Calculated properties

According to r2SCAN+rVV10 shifted to the HSE06 gap, KCdBr2Cl in P21/m has a refractive index in the long-wavelength limit of 1.81, an ε<sub>∞</sub> of 3.28, a refractive index n (λ = 589 nm) of 1.85, a long-wavelength Δn of 0.035, a 589 nm birefringence of 0.039 and a reciprocal dispersive power of 29.

At the r2SCAN+rVV10 level, C14H20O3S in C2 shows an avg. Bader charge (C) of 0.02 e, an avg. Bader charge (H) of 0.05 e, an avg. Bader charge (O) of -1.30 e and an avg. Bader charge (S) of 2.63 e.

According to r2SCAN+rVV10, K<sub>6</sub>Au<sub>2</sub>ICl<sub>3</sub> in C2/m, #12 has a calculated direct band gap of 3.37 eV and a calculated electronic band gap E<sub>g</sub> with SOC included of 3.19 eV.

At the r2SCAN+rVV10 level, Cs<sub>2</sub>TiSeS<sub>2</sub> in Cmcm, #63 shows a band center ε_3p − E<sub>VBM</sub> of occupied S states of -1.95 eV.

At the r2SCAN+rVV10 level, KYbBi in P4/nmm, #129 shows an electron effective mass m<sub>n</sub>* (density of states) of 0.98 m₀, a conduction band effective density of states N<sub>c</sub> at room temperature of 2.4e+19 cm⁻³, a gap to the next-higher conduction band of 0.00 eV and an E(VB) − E(VB−1) of 0.00 eV.

According to r2SCAN, La<sub>3</sub>Mg<sub>3</sub>Ir<sub>2</sub>In in P-62m, #189 has a resistivity–mean free path product along the worst axis of 35.8 ×10⁻¹⁶ Ω m².

According to r2SCAN, ScBe<sub>13</sub> in Fm-3c, #226 has a cell volume per atom of 9.0 Å³/atom.

According to r2SCAN, Hf4ZnC2P in P-6m2 has a principal EFG component V<sub>zz</sub> at the P site of -0.23 ×10²¹ V/m² and an EFG asymmetry parameter η at the P site of 0.00.

According to r2SCAN, Sr<sub>3</sub>Cu<sub>2</sub>Sn<sub>4</sub> in C2/m, #12 has an elastic stiffness constant C<sub>46</sub> of -2.5 GPa.

At the r2SCAN level, SrAgAl3 in Cmcm shows an average atomic basin volume of strontium from Bader analysis of 19.4 Å^3, an average atomic basin volume of silver from Bader analysis of 31.2 Å^3 and an average atomic basin volume of aluminum from Bader analysis of 19.4 Å^3.

At the r2SCAN level, RhSbS in Pca2<sub>1</sub>, #29 shows a distance between the nearest rhodium and sulfur atoms of 2.45 Å and a distance between the nearest antimony and sulfur atoms of 2.49 Å.

At the r2SCAN level, BaSrCa<sub>2</sub>In<sub>4</sub> in R-3m, #166 shows an orbital-resolved DOS at E<sub>F</sub> for Ba 5d (eV⁻¹ per Ba atom) of 0.37, an orbital-resolved DOS at E<sub>F</sub> for Sr 4d (eV⁻¹ per Sr atom) of 0.26, an orbital-resolved DOS at E<sub>F</sub> for Ca 3d (eV⁻¹ per Ca atom) of 0.35, an orbital-resolved DOS at E<sub>F</sub> for In 5s (eV⁻¹ per In atom) of 0.049 and an orbital-resolved DOS at E<sub>F</sub> for In 5p (eV⁻¹ per In atom) of 0.51.

At the r2SCAN+rVV10 level, CdC10N2H8Br2 in Cmmm shows a ∂E<sub>g</sub>/∂p of -131 meV/GPa, a calculated band gap volume deformation potential of 2.24 eV, a calculated rate of change of the minimum vertical gap with the natural logarithm of volume of 0.41 eV and a bulk modulus of 17.1 GPa.

At the r2SCAN+U level, Li<sub>4</sub>NiMoO<sub>6</sub> in C2, #5 shows a total magnetic moment per atom of 0.17 μB per atom.

At the r2SCAN level, Sr<sub>3</sub>Zn<sub>3</sub>Al<sub>8</sub> in Immm, #71 shows a Re(ε) at 633 nm of -6.0 and an imaginary relative permittivity (2nk) at 633 nm of 29.

At the HSE06 level, LiMnAs<sub>2</sub>O<sub>7</sub> in P1, #1 shows a largest sphere-integrated Mn moment magnitude of 3.32 Bohr magnetons.

At the r2SCAN level, CaAg<sub>3</sub>In<sub>2</sub> in Cmcm, #63 shows an orbital-resolved DOS at E<sub>F</sub> for Ca 3d (eV⁻¹ per Ca atom) of 0.55, an orbital-resolved DOS at E<sub>F</sub> for Ag 4d (eV⁻¹ per Ag atom) of 0.060, an orbital-resolved DOS at E<sub>F</sub> for In 5s (eV⁻¹ per In atom) of 0.075 and an orbital-resolved DOS at E<sub>F</sub> for In 5p (eV⁻¹ per In atom) of 0.66.

According to r2SCAN, Ho2Cu2O5 in Pna21 has an elastic stiffness constant C<sub>44</sub> of 51.0 GPa, an elastic stiffness constant C<sub>55</sub> of 73.4 GPa and an elastic stiffness constant C<sub>66</sub> of 35.0 GPa.

At the r2SCAN level, the 119Sn Mössbauer spectrum of CrMn<sub>6</sub>SnN<sub>2</sub> in P4/mmm, #123 shows a Sn isomer shift relative to CaSnO<sub>3</sub> or SnO<sub>2</sub> of 1.75 mm/s, a Sn quadrupole splitting of 0.52 mm/s, a principal EFG component V<sub>zz</sub> at the Sn site of -5.97 ×10²¹ V/m² and an EFG asymmetry parameter η at the Sn site of 0.59.

At the r2SCAN level, NiAu<sub>2</sub>Zn<sub>5</sub> in I4/mmm, #139 shows a resistivity–mean free path product along the worst axis of 16.1 ×10⁻¹⁶ Ω m².

According to r2SCAN, A-type lutetium sesquioxide has an electron effective mass in the ab plane of 0.52 m₀ and an electron m* (∥ c) of 0.34 m₀.

According to r2SCAN, Pt<sub>2</sub>AsTe in P-6m2, #187 has an avg. Bader charge (Pt) of -0.35 e, an avg. Bader charge (As) of 0.26 e and an avg. Bader charge (Te) of 0.43 e.

At the r2SCAN level, Ti<sub>2</sub>Mn<sub>2</sub>Fe<sub>2</sub>GeSi in P-4m2, #115 shows a logarithmic derivative of the magnetic moment with respect to volume of 1.21 and a bulk modulus of 128 GPa.

According to r2SCAN, Sr3UO2(TeO3)4 in C2/c has a B/G ratio of 1.46, a longitudinal sound velocity of 3.47 km s⁻¹, a transverse wave speed c<sub>T</sub> of 2.07 km s⁻¹, a Debye-averaged speed of sound of 2.29 km s⁻¹, a Debye temperature θ<sub>D</sub> of 263 K and an amorphous limit of the lattice thermal conductivity of 0.63 W/m·K.

At the r2SCAN level, hexagonal Mn3Sn in P63/mmc shows a reflectivity for light of wavelength 450 nm of 46 %, a reflectivity for light of wavelength 550 nm of 50 %, a reflectivity for light of wavelength 633 nm of 54 % and a reflectivity for light of wavelength 650 nm of 55 %.

According to r2SCAN+U, Co<sub>2</sub>ThPaO<sub>8</sub> in I-4m2, #119 has a ΔE<sub>hull</sub> of 156 meV/atom, a D<sub>calc</sub> of 7.05 g/cm³ and a spin-orbit-corrected formation energy per atom of -2.590 eV/atom.

According to r2SCAN, BaSrAg in I4mm has an ε<sub>2</sub>^inter(3 eV) of 4.2 and an ε<sub>2</sub>^inter(5 eV) of 3.1.

According to r2SCAN shifted to the HSE06 gap, Rb<sub>2</sub>Pu(BO<sub>3</sub>)<sub>2</sub> in R-3m, #166 has a refractive index in the long-wavelength limit of 1.75, an ε<sub>∞</sub> of 3.05, a refractive index n (λ = 589 nm) of 1.78, a long-wavelength Δn of 0.127, a 589 nm birefringence of 0.149 and a reciprocal dispersive power of 28.

At the r2SCAN level, Cs6Au2O in P21/c shows a cell volume per atom of 49.6 Å³/atom.

According to r2SCAN+rVV10, C10H18BrNO4S in P21 has a calculated energy band gap of 3.71 eV.

At the r2SCAN level, Mg2NiPdGe2 in Ibam shows a CIELAB lightness L* of 75, a CIELAB red-green coordinate a* of -3, a b* coordinate in CIELAB colour space of 15 and a CIELAB chroma of 15.

According to r2SCAN, Na<sub>3</sub>BiO<sub>3</sub> in I-43m, #217 has a shear modulus G of 28.9 GPa, an E of 71.4 GPa, a lateral contraction ratio ν of 0.24, a D<sub>calc</sub> of 4.88 g/cm³, a bulk modulus of 45.0 GPa and a Ranganathan–Ostoja-Starzewski anisotropy index of 0.01.